Task: estimate the PBE+D3 result for KBiO2 (R-3m).
Answer: hole effective mass m$_{h}$* harmonically averaged over directions 2.224 m_0

Task: estimate the PBEsol result for CaTiO3 (R3m).
Answer: calculated min. direct gap 3.020 eV
Experimentally, CaTiO3 (orthorhombic perovskite, Pnma) has a smallest direct gap of 3.5 eV (Gamma-Gamma, approximate).

Task: estimate the PW91 result for an ultrathin sheet of BrNZr.
Answer: calculated energy band gap 1.7 eV

Task: estimate the HSE06@PBE result for SiSn (P3m1).
Answer: calculated energy band gap 0.8 eV

Q: What does r2SCAN give for Ba$_{2}$O$_{6}$RuV (P4/mmm) (+3.6% shear deformation between [100] and [001]) (remark: doubtful)?
A: The magnetic moment is 0.2 μB/atom.

Q: What does r2SCAN give for CoMn (P$\bar{6}$m2) (-1.5% axial strain in the [0001] direction)?
A: The density of electronic states g(E) within roughly 0.2 eV on either side of the Fermi level is 1.256 states/eV per atom, the mean magnitude of the group velocity on the Fermi surface is 3.223 10⁵ m/s, the E$_{strain}$ is 3.633 meV/atom and the σ (uniaxial, tension positive) is -7.668 GPa.

Q: What does LDA (VWN) give for Br$_{2}$Cr (C2/m) (remark: not the ground state; doubtful: it includes the strain energy of another functional's geometry)?
A: The ΔE relative to P42/mnm is 26.23 meV/atom.

Q: What does PBEsol give for TaNiSi (F-43m)?
A: The Debye temperature (elastic) is 381.2 K.

Task: estimate the PBEsol result for Pb3Se2Te (P-3m1) (+0.75% biaxial strain in the (0001) plane).
Answer: calculated energy band gap 0.3 eV

Q: What does PBEsol give for an ultrathin sheet of NiSb$_{2}$Te$_{4}$?
A: The density of electronic states g(E) within roughly 0.2 eV on either side of the Fermi level is 0.763 states/eV per atom.

Q: What does PBEsol give for CN$_{2}$Ta$_{3}$ (Imm2) (+2.25% shear deformation between [001] and [100])?
A: The density of electronic states g(E) within roughly 0.4 eV on either side of the Fermi level is 0.229 states/eV per atom, the E$_{strain}$ is 3.204 meV/atom and the shearing stress is 4.008 GPa.

Q: What does PBEsol give for Sr2HfTiO6 (I4/m) (-1.5% biaxial strain in the (001) plane)?
A: The mean atomic volume is 12 Å³/atom.

Q: What does HSE03 give for α-quartz-type CO$_{2}$?
A: The calculated energy band gap is 8.1 eV.

Q: What does r2SCAN give for tetragonal OSZr (-2% axial strain in the [110] direction)?
A: The E$_{strain}$ is 4.771 meV/atom and the σ (uniaxial, tension positive) is -5.667 GPa.

Task: estimate the PBE+D3(BJ) result for AsFTa (P3m1) (in the unit cell of TaPF).
Answer: nearest-neighbor distance averaged over all atoms 2.348 angstrom and average As-site bond length (3 nearest neighbors) 2.545 angstrom

Q: What does PBEsol give for F$_{2}$PRb$_{5}$ (P4/mmm)?
A: The E$_{form}$ is -1.3 eV atom⁻¹.